{"compound": "wolframite-type TaScO₄", "system": "(110) surface, film thickness 7.3 Å", "method": "r²SCAN", "ionization potential (IP) [eV]": 7.0}
{"compound": "BiCuBaSe₃", "space_group": "No. 11", "system": "(010) surface, film thickness 8.3 Å", "method": "HSE06", "ionization potential (IP) [eV]": 4.9}
{"compound": "ordered HgS₀.₅Se₀.₅", "space_group": "No. 122", "system": "(110) surface, film thickness 10.6 Å", "method": "LDA", "ionization potential (IP) [eV]": 5.5}
{"compound": "TiVO4", "space_group": "P21/m", "system": "(010) surface, 7.3 Å film", "method": "r²SCAN", "ionization potential (IP) [eV]": 5.4}
{"compound": "Ba₄TeI₄", "space_group": "No. 12", "system": "(110) surface, film thickness 9.2 Å", "method": "HISS+SOC", "remark": "doubtful: this k-mesh is coarse for a metal", "ionization potential (IP) [eV]": 2.7}
{"compound": "orthorhombic SiAs₂", "space_group": "No. 55", "system": "two-dimensional crystal, 1 ML", "method": "r2SCAN+D3(BJ)", "ionization potential (IP) [eV]": 5.5}
{"compound": "ZrHg₃Se₂Br₆", "space_group": "No. 14", "system": "(001) surface, film thickness 13.5 Å", "method": "r²SCAN", "ionization potential (IP) [eV]": 6.2}
{"compound": "ordered AgGe₀.₅Si₀.₅S₂", "space_group": "No. 31", "system": "(110) surface, film thickness 10.3 Å", "method": "LAK", "ionization potential (IP) [eV]": 5.8}
{"compound": "Cs2Se", "system": "(010) film, about 10 Å thick", "method": "r²SCAN", "ionization potential (IP) [eV]": 2.6}
{"compound": "ordered In₀.₈Ga₀.₂P₀.₂Sb₀.₈", "space_group": "No. 8", "system": "(010) surface, film thickness 4.5 Å", "method": "r²SCAN", "ionization potential (IP) [eV]": 5.1}
{"compound": "Ag2SnSSe2", "space_group": "Cmc21", "system": "(010) surface, 7.2 Å film", "method": "HSE06", "ionization potential (IP) [eV]": 6.1}
{"compound": "IrSiTe", "space_group": "No. 14", "system": "(100) surface, film thickness 17.3 Å", "method": "WC", "ionization potential (IP) [eV]": 5.1}
{"compound": "Bi₂AgSe₃Cl", "space_group": "No. 11", "system": "(010) surface, film thickness 8.2 Å", "method": "HSE06", "ionization potential (IP) [eV]": 5.6}
{"compound": "CuCsSe", "space_group": "No. 63", "system": "(100) surface, film thickness 8.2 Å", "method": "mBEEF", "ionization potential (IP) [eV]": 3.0}
{"compound": "TlInTiF6", "space_group": "Cm", "system": "(010) surface, 6.0 Å film", "method": "r²SCAN", "ionization potential (IP) [eV]": 6.2}
{"compound": "Sc₂S₃", "space_group": "No. 70", "system": "(100) surface, film thickness 3.7 Å", "method": "GAM", "ionization potential (IP) [eV]": 6.1}
{"compound": "GaYF₆", "space_group": "No. 225", "system": "(001) surface, film thickness 16.2 Å", "method": "PBEsol", "ionization potential (IP) [eV]": 8.8}
{"compound": "LaI3", "space_group": "Cmcm", "system": "sheet, 2 layers", "method": "r2SCAN+D3(BJ)", "ionization potential (IP) [eV]": 6.2}
{"compound": "PtSn₂Se₆", "space_group": "No. 12", "system": "two-dimensional crystal, 1 ML", "method": "HSE06", "remark": "doubtful: this k-mesh is coarse for a metal", "ionization potential (IP) [eV]": 6.2}
{"compound": "InGaN2", "space_group": "Pmc21", "system": "(100) surface, 8.3 Å film", "method": "BEEF-vdW", "ionization potential (IP) [eV]": 5.6}
{"compound": "Cu2O", "space_group": "Pn-3m", "system": "(311) surface, 5.1 Å film", "method": "HSE06", "ionization potential (IP) [eV]": 6.1, "experiment": "Cu2O (Pn-3m): ionisation energy = 5.4 eV"}
{"compound": "RhKCs₂F₆", "space_group": "No. 225", "system": "(110) surface, film thickness 9.6 Å", "method": "PBEsol", "ionization potential (IP) [eV]": 4.5}
{"compound": "ordered In₀.₈Al₀.₂P", "space_group": "No. 119", "system": "(100) surface, film thickness 6.1 Å", "method": "HSE06", "ionization potential (IP) [eV]": 5.7}
{"compound": "ordered GeS₀.₂₅Se₀.₇₅", "space_group": "No. 36", "system": "two-dimensional crystal, 2-layer slab", "method": "HLE16", "remark": "doubtful", "ionization potential (IP) [eV]": 6.0}